{"formula": "Br2H2Si", "sg": "C2/c", "xc": "r²SCAN+D3(BJ)", "remark": "doubtful", "average electron effective mass [m_0]": 0.77}
{"formula": "tin(II) selenide", "sg": "P2_1/m", "xc": "rVV10", "remark": "doubtful", "average electron effective mass [m_0]": 0.21}
{"formula": "β-tridymite silicon dioxide", "case": "+0.75% shear strain between [11-20] and [0001]", "measured": "SiO2 (amorphous): electron mass 0.5 m_e (film, tunnelling effective mass, thermally grown thin oxide, Fowler-Nordheim tunnelling)", "xc": "hybrid DFT (HSE06)", "average electron effective mass [m_0]": 0.60}
{"formula": "InAl2P2As", "sg": "Imm2", "xc": "DFT (r2SCAN)", "average electron effective mass [m_0]": 0.34}